Calculated properties

- GaInO4Zn [P2/m], Li at the Zn position paired with N at the O position (Li_Zn–N_O), Ga and Zn ordered in rows, charge -1, spin 1/2, on the O site with 2 Ga and 2 Zn at a mean 2.03 Å, about Cs symmetry, nucleus: Li with 4 O at 1.89 to 2.03 Å, part of the defect, 2.57 Å from the atom with the most spin: HSE isotropic HFCC of ⁷Li -0.78 MHz, axial component b of the ⁷Li hyperfine tensor (A∥ = A_iso + 2b) 2.05 MHz, ⁷Li quadrupolar coupling constant CQ 0.07 MHz, Voronoi spin population of the atom 0.010 electrons